{"formula": "Ta₂NbN₃", "sg": "P6̄", "xc": "DFT-PBEsol", "remark": "without LO-TO splitting", "highest-frequency Γ mode without LO–TO splitting [cm⁻¹]": 687}
{"formula": "Ga₃AlP₃As", "sg": "Cm", "case": "+3% strain along the [010] axis, no transverse cell relaxation", "xc": "DFT-PBEsol", "average distance from each atom to its closest neighbor [Å]": 2.380, "distance from gallium to the closest atom in its first coordination shell [Å]": 2.359, "longest Ga–X distance (X = first-shell neighbor) [Å]": 2.456}
{"formula": "Sc₂Ge₂Te₅", "sg": "P3̄m1", "case": "biaxially strained by +0.8% in the (101̄0) plane", "xc": "DFT (LDA)", "strain energy [meV per atom]": 0.875, "mean in-plane stress σ∥ (positive = tensile) [GPa]": 0.632}
{"formula": "NbMo3Se8", "sg": "Pmm2", "xc": "LAK", "remark": "doubtful", "density of electronic states g(E) within roughly 0.4 eV on either side of the Fermi level [states/eV per atom]": 0.246}
{"formula": "GePdNi₂Si₄", "sg": "Pm", "case": "in the unit cell of PtPdNi₂Si₄", "xc": "DFT-PBE", "average distance from each atom to its closest neighbor [Å]": 2.363, "average distance from the Ge site to its 10 nearest neighbors [Å]": 2.637}
{"formula": "HfZrVN₃", "sg": "P3̄m1", "case": "P3̄m1 atomic arrangement with 33% mixed pairs", "xc": "PET-MAD-S 1.6 (machine-learned potential)", "volume [Å3/atom]": 10.8}
{"formula": "NiPO₃", "sg": "R3m", "xc": "DFT-PBEsol", "enthalpy of formation [eV/atom]": -1.07}
{"formula": "wurtzite SiC", "case": "under uniaxial strain of -1.5% in the [0001] direction", "xc": "Tersoff (force field)", "lowest zone-center optical phonon frequency (negative if imaginary) [cm⁻¹]": 339.8}
{"formula": "MoAg", "sg": "Cmmm", "case": "+2% strain along the [001] axis, no transverse cell relaxation", "xc": "DFT-PBE", "density of electronic states g(E) within roughly 0.2 eV on either side of the Fermi level [states/eV per atom]": 0.694, "mean carrier speed at the Fermi energy [10⁵ m/s]": 5.490}
{"formula": "InSbNAs", "sg": "P3m1", "case": "in the unit cell of InGaNAs", "xc": "DFT (r2SCAN)", "remark": "doubtful; without LO-TO splitting", "highest-frequency Γ mode without LO–TO splitting [cm⁻¹]": 420}
{"formula": "Ge₃Si₅", "sg": "Cm", "case": "at 8 GPa", "xc": "DFT (LDA)", "volume [Å3/atom]": 19.1}
{"formula": "Ga3InO6", "sg": "R3", "xc": "MACE-MPA-0 (machine-learned potential)", "Voigt–Reuss–Hill shear modulus [GPa]": 75.04, "Hill Young's modulus EH [GPa]": 197.4, "C11 [GPa]": 313.7, "C12 [GPa]": 152.0, "C13 [GPa]": 105.6, "C33 [GPa]": 264.7}